hexagonal Pa<sub>2</sub>BaO<sub>6</sub> in P6<sub>3</sub>/mcm, hexagonal was studied in r²SCAN, where its mass density equals 6.78 g/cm³, its energy above the lowest-energy combination of other phases equals 98 meV atom⁻¹ and its cohesive energy E<sub>c</sub> equals 7.20 eV/atom.
cubic Pt<sub>2</sub>LiP in Fm-3m, cubic was studied in r²SCAN, where its mass density equals 13.37 g/cm³, its cohesive energy E<sub>c</sub> equals 4.43 eV/atom and its N(E<sub>F</sub>) equals 0.724 per eV per atom.
triclinic Sr<sub>2</sub>NiSe<sub>3</sub>O<sub>9</sub> in P-1, triclinic was studied in r2SCAN+U, where its mass density equals 4.54 g/cm³ and its energy above the lowest-energy combination of other phases equals -8 meV atom⁻¹.
Within r2SCAN+U, Fe2SiO6 in P312 is found to have a mass density of 4.77 g/cm³ and an energy above the lowest-energy combination of other phases of 165 meV atom⁻¹.
Within r2SCAN+rVV10, monoclinic AlAgCl<sub>4</sub> in P2<sub>1</sub>/c, monoclinic is found to have a mass density of 3.06 g/cm³, an energy above the lowest-energy combination of other phases of -3 meV atom⁻¹ and a cohesive energy E<sub>c</sub> of 3.49 eV/atom.
Within r2SCAN+U, monoclinic Mn<sub>3</sub>Ni<sub>2</sub>F<sub>10</sub> in C2/m, monoclinic is found to have a mass density of 4.23 g/cm³ and an energy above the lowest-energy combination of other phases of 27 meV atom⁻¹.
orthorhombic NiCs<sub>2</sub>O<sub>3</sub> in Cmcm, orthorhombic was studied in r2SCAN+rVV10, where its mass density equals 4.79 g/cm³, its energy above the lowest-energy combination of other phases equals 46 meV atom⁻¹ and its cohesive energy E<sub>c</sub> equals 3.77 eV/atom.
trigonal Ag<sub>2</sub>NaCsTe<sub>2</sub> in P-3m1, trigonal was studied in r2SCAN+rVV10, where its mass density equals 5.73 g/cm³, its energy above the lowest-energy combination of other phases equals 6 meV atom⁻¹ and its cohesive energy E<sub>c</sub> equals 2.91 eV/atom.
Mg2Pd3AgCd2 in P4/mmm was studied in r²SCAN, where its mass density equals 8.68 g/cm³, its energy above the lowest-energy combination of other phases equals 1 meV atom⁻¹, its cohesive energy E<sub>c</sub> equals 3.08 eV/atom and its N(E<sub>F</sub>) equals 0.34 per eV per atom.
Within r2SCAN+rVV10, monoclinic Bi<sub>4</sub>RuBr<sub>2</sub> in C2/m, monoclinic is found to have a mass density of 8.28 g/cm³, an energy above the lowest-energy combination of other phases of -19 meV atom⁻¹ and a cohesive energy E<sub>c</sub> of 3.16 eV/atom.
trigonal ZrSiC<sub>2</sub> in P3m1, trigonal was studied in r²SCAN, where its mass density equals 4.93 g/cm³, its energy above the lowest-energy combination of other phases equals 327 meV atom⁻¹ and its cohesive energy E<sub>c</sub> equals 6.72 eV/atom.
Within r2SCAN+U, WMoI2Br4 in C2/m is found to have a mass density of 4.94 g/cm³.